We ran BLYP on a (110) film of TiFe2Rh (about 8 Å thick, with Mn for the outermost Fe) (remark: doubtful) and found that its near-Fermi-level density of states (DOS, window half-width ≈ 0.2 eV) is 0.925 states/eV per atom, its spin polarization P close to the Fermi level is -32.00 % and its maximum site-projected spin moment is 3.269 μB. We ran HSE06 hybrid DFT on MnRuCoGa (F-43m) (remark: doubtful: it includes the strain energy of another functional's geometry) and found that its ΔHf is -0.19 eV/atom. When ScCo2ZnGe2 (P-3m1) is calculated with HSE06 hybrid DFT, the computed band-gap energy is 0.00 eV. When Cu substituting for Mg (CuMg) in Mg2PdZn5 (I4/mmm) (1 in every 8 substituted) is calculated with r2SCAN meta-GGA (remark: doubtful: the k-mesh, or the interpolation on it, may be too coarse), the unit-cell parameter a is 5.595 Å and the unit cell dimension c is 7.637 Å. We ran r2SCAN meta-GGA on a neutral He interstitial in K2AgCuF6 (I4/mmm) (30-atom cell) and found that its near-Fermi-level density of states (DOS, window half-width ≈ 0.4 eV) is 0.317 states/eV per atom. When a neutral native Te interstitial (Te_i) in La2AsTe (P4/mmm) (32-atom supercell) is calculated with OFR2, the near-Fermi-level density of states (DOS, window half-width ≈ 0.4 eV) is 0.422 states/eV per atom. We ran SevenNet-0 (machine-learned potential) on a neutral Li interstitial in TaSi3C4 (Amm2) (32-atom cell, from the pure elements) and found that its energy of formation is 0.64 eV. When a neutral vacancy on the W sublattice (VW) in WPdNi4 (F-43m) (24-atom supercell) is calculated with r²SCAN+rVV10, the near-Fermi-level density of states (DOS, window half-width ≈ 0.4 eV) is 0.965 states/eV per atom. When Fe3Co2Ni (P4mm) is calculated with MEAM (force field), the volume per atom is 11.4 Å³/atom. When VGeO4 (I41md) is calculated with MACE-MPA-0 (machine-learned potential), the bulk elastic modulus is 200 GPa. We ran DFT-LDA on O substituting for F (OF) in RbScHgF6 (P312) (O doping level: 16.7%) and found that its net spin magnetization integrated over the cell is 1 μB and its maximum site-projected spin moment is 0.513 μB. We ran r2SCAN meta-GGA on the (010) facet of ordered Mg0.5Zn0.5Te (Pna21) (8.9 Å thick film) and found that its computed direct band gap is 2.953 eV.